DFT results

monoclinic InZnAgS3 (space group Cm, no. 8) / PET-OMat-S (machine-learned potential) (remark: without LO-TO splitting) / highest Γ-point phonon frequency: 328 1/cm
bcc tantalum metal, -1.2% uniaxial strain along [111] / r2SCAN meta-GGA / cell parameter a: 3.304 angstrom / density ρ: 16.67 g/cm³ / average nearest-neighbor distance: 2.830 angstrom / smallest first-neighbour distance of tantalum: 2.830 angstrom / maximum first-shell Ta–neighbour separation r_max: 2.871 angstrom / mean transverse strain ε_trans: 0.437 %; vs experiment: unstrained Ta (Im-3m): a = 3.303 Å (293 K, X-ray diffraction), density 16.6 g/cm³ (bulk)
Si3GeS4Se4 (space group P1) / r2SCAN meta-GGA / ΔHf: -0.56 eV atom⁻¹
tetragonal AuPt2Hf (space group I4/mmm, no. 139) / r2SCAN meta-GGA / ΔHf: -0.92 eV atom⁻¹